DFT results

r2SCAN+rVV10 run on Mg2TeZn in #225 finished: ρ = 4.45 g/cc, decomposition energy (negative if stable) = 569 meV per atom, E_coh per atom = 1.96 eV/atom, DOS at the Fermi level = 0.43 per eV per atom
DFT (r2SCAN) run on Bi2LaO7Ta in #74 finished: ρ = 8.57 g/cc, decomposition energy (negative if stable) = 80 meV per atom, E_coh per atom = 5.73 eV/atom
DFT (r2SCAN) run on Ba2OF2 in P-3m1 finished: ρ = 5.39 g/cc, decomposition energy (negative if stable) = 43 meV per atom, E_coh per atom = 5.30 eV/atom
r2SCAN+rVV10 run on Cu2KS4Ta in #3 finished: ρ = 4.03 g/cc, decomposition energy (negative if stable) = 15 meV per atom, E_coh per atom = 4.70 eV/atom
DFT (r2SCAN) run on Pt2S3Tl in #164 finished: ρ = 8.56 g/cc, decomposition energy (negative if stable) = -38 meV per atom, E_coh per atom = 4.27 eV/atom
DFT (PBEsol) run on HPbZr2 in #140 finished: ρ = 9.17 g/cc, DOS at the Fermi level = 0.55 per eV per atom
r2SCAN+rVV10 run on Cu3In3Te4I4 in P-4 finished: ρ = 5.55 g/cc, decomposition energy (negative if stable) = 9 meV per atom, E_coh per atom = 2.98 eV/atom
DFT (r2SCAN) run on AuBaGe in #187 finished: ρ = 7.97 g/cc, E_coh per atom = 3.84 eV/atom, DOS at the Fermi level = 0.79 per eV per atom
DFT (r2SCAN) run on HNiSiZr in #156 finished: ρ = 6.25 g/cc, decomposition energy (negative if stable) = 36 meV per atom, E_coh per atom = 5.07 eV/atom, DOS at the Fermi level = 0.34 per eV per atom
DFT (r2SCAN) run on Tl3NbO4 in P-3 finished: ρ = 6.52 g/cc, decomposition energy (negative if stable) = 10 meV per atom, E_coh per atom = 4.71 eV/atom
DFT (r2SCAN) run on K2MgPd2 in #129 finished: ρ = 2.87 g/cc, decomposition energy (negative if stable) = 68 meV per atom, E_coh per atom = 2.61 eV/atom, DOS at the Fermi level = 0.41 per eV per atom
DFT (r2SCAN) run on ZrPdSb in P63mc finished: ρ = 8.80 g/cc, decomposition energy (negative if stable) = 63 meV per atom, E_coh per atom = 4.87 eV/atom, DOS at the Fermi level = 0.35 per eV per atom
r2SCAN+rVV10 run on AgCaSb in #62 finished: ρ = 6.08 g/cc, decomposition energy (negative if stable) = 8 meV per atom, E_coh per atom = 3.52 eV/atom
r2SCAN+rVV10 run on Lu4Nb3O16V in #5 finished: ρ = 7.64 g/cc, decomposition energy (negative if stable) = 10 meV per atom, E_coh per atom = 7.14 eV/atom
vdW-DF3-opt2 run on AsGeTe in #166 finished: ρ = 5.55 g/cc, decomposition energy (negative if stable) = 42 meV per atom, DOS at the Fermi level = 0.07 per eV per atom
DFT (r2SCAN) run on Ca3P4Y5 in #166 finished: ρ = 3.22 g/cc, decomposition energy (negative if stable) = 26 meV per atom, E_coh per atom = 4.59 eV/atom, DOS at the Fermi level = 0.44 per eV per atom
DFT (r2SCAN) run on Na5Li4Ta3S12 in Pmn21 finished: ρ = 2.99 g/cc, decomposition energy (negative if stable) = 22 meV per atom, E_coh per atom = 4.31 eV/atom
DFT (r2SCAN) run on Al2HgS4 in #82 finished: ρ = 3.99 g/cc, decomposition energy (negative if stable) = -32 meV per atom, E_coh per atom = 3.77 eV/atom; vs measured: density 4.11 g/cm³ (tetragonal, chalcopyrite type, X-ray density)
r2SCAN+rVV10 run on γ-CuI in F-43m finished: ρ = 5.91 g/cc, decomposition energy (negative if stable) = 26 meV per atom, E_coh per atom = 2.96 eV/atom; vs measured: density 5.63 g/cm³ (marshite), cohesive energy 2.65 eV per atom
DFT (r2SCAN) run on CTc3 in #166 finished: ρ = 10.48 g/cc, E_coh per atom = 6.50 eV/atom, DOS at the Fermi level = 0.669 per eV per atom
DFT (r2SCAN) run on LiAsO3 (lithium metaarsenate) in #62 finished: ρ = 5.11 g/cc, decomposition energy (negative if stable) = 154 meV per atom, E_coh per atom = 4.16 eV/atom; vs measured: LiAsO3 (C2/c): density 3.66 g/cm³ (single crystal, pycnometry)
DFT (r2SCAN) run on LaNiNH in Pmmm finished: ρ = 7.00 g/cc, E_coh per atom = 4.69 eV/atom, DOS at the Fermi level = 0.439 per eV per atom
DFT (r2SCAN) run on CaS4Tl2Zr in #15 finished: ρ = 5.53 g/cc, decomposition energy (negative if stable) = 4 meV per atom, E_coh per atom = 4.47 eV/atom
r2SCAN+rVV10 run on I2NbTaTe2 in #44 finished: ρ = 7.47 g/cc, decomposition energy (negative if stable) = 28 meV per atom, E_coh per atom = 4.37 eV/atom
rev-vdW-DF2 run on Cl6HfHg3 in #2 finished: ρ = 6.14 g/cc
DFT (r2SCAN) run on Ge6Li4Pd7 in #229 finished: ρ = 7.56 g/cc, decomposition energy (negative if stable) = 9 meV per atom, E_coh per atom = 3.94 eV/atom, DOS at the Fermi level = 0.36 per eV per atom
DFT (r2SCAN) run on CCdO6Re in #2 finished: ρ = 4.96 g/cc, decomposition energy (negative if stable) = 89 meV per atom, E_coh per atom = 5.23 eV/atom
r2SCAN+rVV10 run on Rb3SnSbH2 in R3m finished: ρ = 3.73 g/cc, decomposition energy (negative if stable) = 37 meV per atom, E_coh per atom = 2.25 eV/atom
DFT (PBEsol) run on AlLiMoSi in #129 finished: ρ = 4.90 g/cc, DOS at the Fermi level = 0.13 per eV per atom
DFT (r2SCAN) run on B3BeN4Rb in #25 finished: ρ = 2.35 g/cc, decomposition energy (negative if stable) = -86 meV per atom, E_coh per atom = 5.94 eV/atom
DFT (r2SCAN) run on BiBr6Y in #149 finished: ρ = 4.27 g/cc, decomposition energy (negative if stable) = 1 meV per atom, E_coh per atom = 3.30 eV/atom
DFT (r2SCAN) run on AuCu3-type In3Yb finished: ρ = 8.80 g/cc, decomposition energy (negative if stable) = -51 meV per atom, E_coh per atom = 2.79 eV/atom, DOS at the Fermi level = 0.40 per eV per atom